crystal; symmetry; case; functional; remark; result
rhombohedral BaPbF6 (barium lead fluoride); R-3; La at the Ba position (La_Ba); r2SCAN with HSE06 band edges; -; "no. of unpaired electrons for defect charge +1 0.00; no. of unpaired electrons for defect charge 0 1; no. of unpaired electrons for defect charge -1 0.00"
L10 MnPt; -; (100) face, top layer a half-occupied layer of Mn, then Pt; r²SCAN; -; site-projected magnetic moment of the outermost Mn atoms 4.19 μB
monoclinic Ba2F2O2; C2/m; (110) face, top layer BaF, then O; r²SCAN; -; "outward displacement of the outermost Ba atoms relative to the slab centre -0.35 Å; outward displacement of the outermost F atoms relative to the slab centre -0.41 Å"
monoclinic AgBO2; Cc; (010) face, top layer Ag, then O; r²SCAN; -; outward displacement of the outermost Ag atoms relative to the slab centre -1.19 Å
YSbSe3; P21/m; Se on Sb's site, in the growth that favours it most; r2SCAN+rVV10 with HSE06 band edges; -; "defect formation energy at the valence band maximum (q = +1) 1.37 eV; defect formation energy at the valence band maximum (q = 0) 1.59 eV; defect formation energy at the valence band maximum (q = -1) 2.02 eV; defect formation energy at the valence band maximum (q = -2) 2.82 eV; defect formation energy at the valence band maximum (q = -3) 3.10 eV"
monoclinic Hf-Au-In compound HfAu4In; C2/m; (100) face, top layer 2 Au, then HfIn; r²SCAN; -; isotropic surface stress f (tensile positive) 2.2 N/m
monoclinic CFLa; C2/m; (100) face, top layer F, then La; r²SCAN; -; specific surface energy 1.16 J/m²
wurtzite AlN; P63mc; Si on Al's site next to Zr on Al's site; PBE0; -; "(2+/1+) thermodynamic transition level above the valence band edge 4.28 eV; (1+/0) thermodynamic transition level above the valence band edge 5.11 eV"
H-phase AlNTi2; -; dilute limit of Mn doping; r²SCAN; it replaces Al; "dissolution energy at saturation 0.25 eV; volume change 0.6 Å³ per solute atom; μ_solute 3.8 μB"
orthorhombic IrS2 (iridium sulfide); Pnma; F at the S position (F_S), multiplicity 4, Wyckoff letter c, fractional position 0.49, 0.25, 0.72; r2SCAN with HSE06 band edges; -; "ZPL position for hole capture by a center of charge 0 0.79 eV; structural relaxation energy after a defect of charge 0 captures a hole 0.11 eV; avg. phonon energy (h⁺ capture at q = 0) 32 meV; Huang–Rhys factor S (lower bound, hole capture, q = 0) 3.4; classical hole capture barrier (q = 0) 1.10 eV; emission maximum assuming radiative hole capture by a center of charge 0 0.69 eV"
Ag2MgGeS4; I-4; S vacancy; r2SCAN with HSE06 band edges; further charges may be stable; "(2+/0) thermodynamic transition level above the valence band edge 0.73 eV; (2+/0) thermodynamic transition level below the conduction band edge 1.69 eV"
wolframite-type GaO4Ta; -; -; r2SCAN with HSE06 band edges; -; "p-type doping limit above the VBM 2.19 eV; n-type doping limit (E_CBM − EF) 0.59 eV"